AgAlS2 in P3m1, +1% biaxial strain in the (10-10) plane, other dimensions held by r2SCAN meta-GGA → lowest zone-center optical phonon frequency (negative if imaginary) 25.34 cm-1
LiYAuGa in F-43m by GGA-PBEsol → atomic volume 17.8 Å³/atom
Zn3S2Se in R3m by r2SCAN meta-GGA (remark: without LO-TO splitting) → ω_max(Γ) 335 cm-1
HgCdS2 in Cm by GGA-PBEsol → atomic volume 25.0 Å³/atom